formula	symmetry	case	functional	surface energy γ [J/m^2]
YScZr2N4	R-3m	(01-18) surface	r2SCAN	1.4